crystal  case  method  remark  result
the reaction Ru(dmbd)* → Ru(CH3C(CH)C(CH2)CH3)* + H* on Ru(10-15)  dmbd: 2,3-dimethylbutadiene  RPBE//rev-vdW-DF2  this method puts whole depositions too far uphill  reaction energy (each species adsorbed separately) -0.12 eV
dissociation step *CH3N(CH2)NH2 → *CH3NCH2 + *NH2 on the (110) facet of Mo  -  r2SCAN+rVV10//rev-vdW-DF2  not checked against measurements  reaction energy (each species adsorbed separately) -2.44 eV
a-SiO2 surface at a coverage of 4.1 Si-CH3 nm⁻²  etch step (*O)3Si(CH3) + HF(g) + HF(g) → (*O)3SiF + CH4(g) + HF(g) (HF replacing CH3, with a second HF as the proton's relay), Si site with initial Si-O bond lengths of 1.62, 1.64 and 1.67 Å and Si-C of 1.85 Å, cleavage of the 1.85 Å bond, 1.45 nm² surface cell  r2SCAN+rVV10  not checked against measurements; may include the release of crowding strain; one patch of a glass that a learned potential made; one site of one small amorphous model  reaction energy (from the separated reactants to the separated products) -1.71 eV; reaction energy (from the separated reactants to the adsorbed products, before desorption) -2.14 eV; desorption energy of both gaseous products 0.44 eV
the reaction CH2NH2* → CH2NH* + H* on Ir(111)  -  r2SCAN+rVV10//rev-vdW-DF2  not checked against measurements  reaction energy (each species adsorbed separately) 0.11 eV
CH3C(O)NCH* → CH3C(O)NC* + H* on Co(0001)  -  r2SCAN+rVV10//rev-vdW-DF2  not checked against measurements  reaction energy (each species adsorbed separately) -0.13 eV
Si(001)-2×1, otherwise covered with H, at +3.0% in-plane strain  reaction Cl* + H* → HCl(g) (recombinative desorption) with one atom from each of two neighbouring top atoms that aren't dimerised (SiH-Cl and SiH-H), in-plane supercell area 2.51 nm²  r2SCAN+rVV10  not checked against measurements  reaction energy (to the separated products) 1.01 eV; reaction energy (to the adsorbed products, before desorption) 0.88 eV; desorption energy of the gaseous product 0.13 eV
dissociation of cyclo[CH2CH2CHCHCH]* into CpH* and H* on the Rh(211) surface  -  RPBE//rev-vdW-DF2  not checked against measurements  reaction energy (each species adsorbed separately) -0.31 eV